compound & symmetry & system & functional & remark & result \\
\hline
InPdLu & P-62m & - & DFT (PBEsol) & not checked against measurements & ρλ along the a axis at constant λ 22.2 ×10⁻¹⁶ Ω m²; resistivity–mean free path product for transport along c, constant-λ approximation 9.03 ×10⁻¹⁶ Ω m²; (ρ₀λ)_avg, average over transport directions, constant mean free path 14.9 ×10⁻¹⁶ Ω m² \\
MgLaSi2 & I41/amd & r2SCAN-relaxed structure & r2SCAN with spin–orbit coupling & - & ρλ along the a axis at constant λ 27.3 ×10⁻¹⁶ Ω m²; resistivity–mean free path product for transport along c, constant-λ approximation 58.1 ×10⁻¹⁶ Ω m²; ρλ product (constant mean free path, from the direction-averaged conductivity) 33.2 ×10⁻¹⁶ Ω m² \\
Be12Co & I4/mmm & r2SCAN-relaxed structure & hybrid DFT (HSE06) & - & ρλ along the a axis at constant λ 21.1 ×10⁻¹⁶ Ω m²; resistivity–mean free path product for transport along c, constant-λ approximation 19.6 ×10⁻¹⁶ Ω m²; ρλ product (constant mean free path, from the direction-averaged conductivity) 20.6 ×10⁻¹⁶ Ω m² \\
AlB2-type ZrB2 & P6/mmm & r2SCAN-relaxed structure & DFT (r2SCAN) & - & ρλ along the a axis at constant λ 22.2 ×10⁻¹⁶ Ω m²; resistivity–mean free path product for transport along c, constant-λ approximation 24.5 ×10⁻¹⁶ Ω m²; ρλ product (constant mean free path, from the direction-averaged conductivity) 22.9 ×10⁻¹⁶ Ω m² \\